Formula & System & Method & Remark & Relative contribution of the named vibration to the band [%] \\
\hline
adsorbate-free Ru(0001) & band of the rock of CH2 bonded to C and Ru (mixed with the skeletal bend at CH bonded to two C, Pt and Ru; Ru-C stretch of CH bonded to two C, Pt and Ru; the lower in wavenumber of 2 such; one mode per cell) at the reacting site after the step Pt(MeCp)Me3 → C9H15Pt* + H* (Pt(MeCp)Me3 dissociates at a C-H bond of the ring's methyl), 1.0 nm² cell & r2SCAN+rVV10 & the product may have lower forms & 31 \\
β-Si3N4(10-10) with 4.5 NH2 and 4.5 NH per nm² & band of the rock of CH3 bonded to N (the 2nd highest in wavenumber of 3 such; 3 modes per cell) at the reacting site after the step N-H* + Hf(NMe2)4 → N-Hf(NMe2)3* + HNMe2, 1.3 nm² cell & r2SCAN+rVV10 & the product may have lower forms & 76 \\
α-cristobalite SiO$_{2}$(101) with a single-silanol density of 4.9 nm⁻² & band of the Si-O stretch of OH bonded to Si (mixed with the bend of OH bonded to Si; motion of the slab's own bonds; the 3rd highest in wavenumber of 3 such; one mode per cell) at the reacting site after the step O-HfBr3* + H → O-HfBr2* + HBr (earlier: HfBr4 binds at O-H and loses Br as HBr), 1.6 nm² cell & r2SCAN+rVV10 & the product may have lower forms; less sure, as it couples to atoms that were held & 51 \\
Si(100)-(2×1)-H phase with all dimers doubly occupied as H–Si–Si–H & band of the skeletal bend at C bonded to three C and Hf (mixed with the skeletal bend at CH bonded to two C and Hf; the higher in wavenumber of 2 such; 2 modes per cell) at the reacting site after the step Si-H* + Hf(MeCp)2Me(OMe) → Si-Hf(MeCp)2(OMe)* + CH4, 1.2 nm² cell & r2SCAN+rVV10 & the product may have lower forms & 52 \\
adsorbate-free Ir(111) & band of the bend of CH bonded to two C, Ir and Pt (mixed with the C-C stretch of CH bonded to two C and Pt; wag of CH2 bonded to C and Ir; the 4th highest in wavenumber of 5 such; one mode per cell) at the reacting site after the step Pt(MeCp)Me3 → C9H15Pt* + H* (Pt(MeCp)Me3 dissociates at a C-H bond of the ring's methyl), 1.0 nm² cell & r2SCAN+rVV10 & the product may have lower forms & 38 \\
amorphous InGaZnO4 with 6.9 OH per nm² & band of the wag of CH2 bonded to C and O (mixed with the umbrella of CH3 bonded to C; 3 modes per cell) at the reacting site after the step O-H* + Si(OEt)4 → O-Si(OEt)3* + EtOH, 1.2 nm² cell & r2SCAN+rVV10 & one small patch, and a learned potential made the glass; the product may have lower forms & 58 \\
Ge(100)-(2×1)-H phase with all dimers doubly occupied as H–Ge–Ge–H & band of the antisymmetric deformation of CH3 bonded to N (mixed with the antisymmetric deformation of CH3 bonded to C; 2 modes per cell) at the reacting site after the step Ge-H* + Hf(NEtMe)4 → Ge-NEtMe* + HfH(NEtMe)3, 1.3 nm² cell & r2SCAN+rVV10 & the product may have lower forms & 68 \\
monoclinic HfO$_{2}$(001) after amination, bearing bridging NH$_{2}$ at 3.8 nm⁻² and bridging OH at 3.8 nm⁻² & band of the rock of NH2 bonded to two Hf (2 modes per cell) at the reacting site before the step N-H* + MoO2Cl2 → N-MoO2Cl* + HCl, 1.1 nm² cell & r2SCAN+rVV10 & - & 76 \\